Simulation summary

We ran PBEsol on BiP3Se2Te4 (Imm2) and found that its electronic density of states near the Fermi level (within about 0.2 eV) is 0.535 states/eV per atom.